Computed values

When [Au(C<sub>3</sub>H<sub>4</sub>N<sub>2</sub>)(H<sub>2</sub>O)]+ in water (linear, singlet, ligand bound by 1 ring N, protonated at ring N; ligand, in any protonation state: imidazole) is calculated with B3LYP-D4/C-PCM with 12 explicit outer waters, the ⟨r(Au–N_ring)⟩ is 2.010 Å, the average Au–O distance to the coordinated water molecules is 2.064 Å, the n<sub>HB</sub> donated to outer-shell waters is 3 and the number of H-bonds accepted by the solute from the outer waters is 1. When [Au(C<sub>3</sub>H<sub>4</sub>N<sub>2</sub>)(OH)(H<sub>2</sub>O)<sub>2</sub>]²⁺ in aqueous solution (square planar, singlet, ligand bound by 1 ring N, protonated at ring N; ligand, in any protonation state: pyrazole) is calculated with B3LYP-D4/C-PCM with 12 explicit outer waters, the ⟨r(Au–N_ring)⟩ is 2.001 Å, the d<sub>avg</sub>(Au–OH) is 1.951 Å, the average Au–O distance to the coordinated water molecules is 2.030 Å, the n<sub>HB</sub> donated to outer-shell waters is 6 and the number of H-bonds accepted by the solute from the outer waters is 1.